Computed values

HISS run on H interstitial in the interfacial region of Al2O3 on In-terminated (001) InAs, 2.0 Å into the InAs from interface 2, the lower cation-terminated (001) face of InAs against Al2O3, bonded to 1 As at charge +1, bonded to 1 In at charge -1 (remark: one site in one model; shallow levels aren't counted; includes a wider rearrangement of the stack) finished: stable charge across the gap of InAs = 1 e